Computed values

crystal & case & method & remark & result \\
\hline
slab model of the orthorhombic Pca21 HfO$_{2}$ (100) surface (free-standing, 6 cation layers) & polar axis [001], H$_{2}$O-covered surfaces (3 H$_{2}$O/25 Å² each) & r2SCAN+rVV10 & not checked against measurements & mid-film polar off-centering as a proportion of bulk, measured along the bulk off-centering direction 100 %; magnitude of the in-plane cation–anion polar displacement at the film center 0.288 Å; absolute out-of-plane polar displacement of the cations with respect to the anions at mid-film 0.000 Å \\
slab model of the orthorhombic Pca21 ZrO$_{2}$ (111) surface (free-standing, 5 cation layers) & polar axis along c, 4 H$_{2}$O adsorbed on each surface and 1 H⁺ transferred from the positive to the negative surface per 46 Å² cell & r2SCAN+rVV10 & not checked against measurements & mid-film polar off-centering as a proportion of bulk, measured along the bulk off-centering direction 105 %; magnitude of the in-plane cation–anion polar displacement at the film center 0.243 Å; polar cation shift u$_{⊥}$ w.r.t. anions (film center, toward the + face) 0.181 Å \\